Calculated properties

N diffusion along the coincidence interface of W(001) with TiN(001) (surface cell ratio 8:9, misorientation 45°, ε1 = -0.2% and ε2 = -0.2% in TiN) was studied in RPBE (remark: the same calculation in r2SCAN missed its lab check; an idealized interface), where its energy penalty for interstitial occupancy by N relative to its most stable state there equals 0.00 eV.
Within DFT (r2SCAN), an N vacancy in the near-interface region of Si₃N₄ on polar-face GaN (1.5 Å into amorphous Si₃N₄ from interface 1 (Ga face, (0001), of GaN)) (remark: one site in one model; shallow levels aren't counted; the defect moves or rebonds away from this site) is found to have an equilibrium trap charge state with the Fermi level at Ev of GaN of 1 e and a q (EF at GaN CBM) of -1 e.
The reaction Sn-O + NH3 → Sn-NH2 + H-O of one molecule with one Sn-O bond in SnO₂ glass (after reaction at one 2.01 Å bond chosen for a low-lying TS, a site with 6 O neighbors on the attacked Sn and 3 Sn on the leaving O, at 132° and 138° to the bond) was studied in r2SCAN+rVV10 (remark: a learned potential made the glass; other bonds change too; the attacked bond doesn't fully break), where its internuclear distance r between the attacked tin and the leaving oxygen equals 2.12 Å, its Sn–N distance (attacked atom to the molecule's N) equals 2.29 Å, its separation between the incoming molecule's N and the transferred H equals 3.39 Å and its interatomic distance between the departing O and the migrating H equals 0.99 Å.
Within r2SCAN+rVV10, Ba,W co-doped antipolar orthorhombic Pbca Hf₀.₅Zr₀.₅O₂ with 6.25% Ba and 6.25% W on the cation sites (zero stress, one Hf₁₄Zr₁₄Ba₂W₂O₆₄ special quasirandom structure (SQS)) is found to have an effective coordination number of tungsten of 6.5, a mean bond length around W of 1.981 Å, an effective coordination number of oxygen of 3.2 and a mean bond length around O of 2.125 Å.
Within RPBE//rev-vdW-DF2, the reaction Ir(MeCp)(chd)* → Ir(chd)* + (MeCp)* on Ir(211) precovered with 7.7 NH per nm² (1.82 nm² cell, chd: 1,3-cyclohexadiene) (remark: an adsorbate's ring lies on the surface, and has nearly left its metal; the barrier may be far too high, as the path may not begin at the reactant's lowest pose; the reactant is unbound in this method, so this means little) is found to have a reaction barrier measured from the adsorbed reactant of 1.18 eV.
Within ωB97M-V/SMD//B3LYP-D4 with 12 explicit outer waters plus a DLPNO-CCSD(T) correction found without them, C₂H₄O₂ binding to [TiO(C₂H₄O₂)(H₂O)₄]²⁺ in water (giving [TiO(C₂H₄O₂)₂(H₂O)₃]²⁺ + H₂O) (ligand, in any protonation state: acetate) (remark: not checked against measurements, and ωB97M-V/SMD's mean absolute error on binding constants is 2.5 log units) is found to have a log_10 K (25 °C) of -3.0.
Within DFT (r2SCAN), an extra W atom in organosilicate glass (SiCOH) with one methyl group to three Si (for q = 0, averaged over cells with only the lowest-energy site of each counted) (remark: the glass is a bond-switching model) is found to have a Bader charge on the W atom of 1.57 e and a net spin moment of 2 μB.
Within r2SCAN with semicore states, a Zn atom (bonded to 4 O at 1.86 to 2.06 Å) in amorphous In-Ga-Zn oxide (In:Ga:Zn = 2:1:3) (defect-free, quenched sample 6) (remark: such values missed their lab check; a learned potential made the glass) is found to have a ⁶⁷Zn C_Q of -22.9 MHz.